crystal; system; functional; remark; result
gaseous CoBr; name: cobalt monobromide; B2GP-PLYP-D3(BJ)//ωB97X-D3(BJ); "not checked against measurements; spin-contaminated; an electronic state is unsure; a ground state's spin is unsure"; adiabatic electron affinity Eea 1.77 eV
gaseous MoF5(NCO); name: pentafluoro(isocyanato)molybdenum; B2GP-PLYP-D3(BJ)//ωB97X-D3(BJ); "not checked against measurements; a structure keeps a stray imaginary mode"; "adiabatic electron affinity Eea 4.09 eV; vertical electron detachment energy of the anion 4.34 eV"